Task: estimate the r2SCAN+rVV10 result for a (100)-oriented CaHOF surface (Pmn21) (8.8 Å thick film).
Answer: ionization potential 5.67 eV

Task: estimate the DFT (LDA) result for a neutral missing Cr atom in chromium dinitride (CrN2) (P-6m2) (36-atom host supercell, N-rich regime) (remark: doubtful: it includes the strain energy of another functional's geometry).
Answer: formation energy 4.40 eV

Task: estimate the SG4 result for Ag2AsSe3 (Imm2).
Answer: density of states within about 0.2 eV of the Fermi level 0.471 states/eV per atom

Q: What does HSEsol give for CaCu12 (C2/m)?
A: The density of states within about 0.4 eV of the Fermi level is 0.237 states/eV per atom.

Q: What does DFT (r2SCAN) give for a neutral Ga-on-Sb antisite (site 2 of 2) in Ga5P2AsSb2 (C2) (30-atom cell)?
A: The mean outward shift of the defect site's first shell of neighbours is -0.120 Å and the largest shift of a host atom is 0.160 Å.

Q: What does DFT (PBEsol) give for a (001)-oriented Ca2BiF surface (P21/c) (13.8 Å thick film)?
A: The surface energy is 0.42 J/m2.

Q: What does hybrid DFT (HSE06) give for a (100)-oriented Ga2Sn2Bi surface (P4/mbm) (4.3 Å thick film)?
A: The density of states within about 0.2 eV of the Fermi level is 0.479 states/eV per atom.

Q: What does DFT (r2SCAN) give for KRuTeO6 (P312) (remark: not the ground state)?
A: The volume is 15.5 Å³/atom.